DFT results

## Ni2Cu2Zn3Ge (space group Pn-3m), (110) surface
RPBE results
remark: relaxed again to a volume 9% larger than its try's
RPBE adsorption energy of H: -0.26 eV

## ZnGa4GeSi3O15 (space group P2_1/m), carriers: electrons
HSE06 with spin-orbit coupling where it matters, at 300 K results
HSE06 electron DOS mass: 0.48 mₑ

## TaW2Mo (space group P1)
r2SCAN results
shear modulus of elasticity: 131 GPa
elastic modulus: 339 GPa

## AuTlSb (space group Pna2_1)
r2SCAN+rVV10 results
magnetic moment per atom: 0.0 μB/atom

## Sr19In2Sn19O40 (space group C2)
HSE06+D3 results
average volume per atom: 20 Å³/atom

## ordered Mg0.25Hg0.25Cd0.5Se (space group I-42m)
HSE06 with spin-orbit coupling results
calculated energy gap: 1.5 eV

## yellow-phase RbSnI3 (space group Pnma)
DD-r2SCANH with spin-orbit coupling results
calculated energy gap: 1.4 eV

## MoCoB (space group Pnma)
r2SCAN+rVV10 results
ρ_calc: 9.16 g/cm3
energy relative to competing phases: 2 meV/atom
cohesive energy (E_coh): 6.16 eV per atom
D(E_F): 0.26 per eV per atom

## Ba2Sr2Ca2H7Cl4F (space group Pmm2)
r2SCAN+U ΔSCF, scaled to measurement results
predicted lowest Ce³⁺ 4f → 5d excitation energy: 2.00 eV

## LuZr2NiPt2Sn2Bi (301) (space group C222_1), NM calculation
r2SCAN results
E_surf: 1.7 J/m²

## NpB2 (neptunium diboride) (space group P6/mmm), dilute Cu solute
r2SCAN results
solution energy of Cu: 1.88 eV
solution energy of Cu at the solubility limit: 1.95 eV
misfit volume of Cu: 10.9 Å3
heat of solution at saturation minus that from the element: 0.07 eV

## Sc2Ti11Mo8Pt3B24 (space group Pmmm)
PBEsol results
bulk modulus B_0: 255 GPa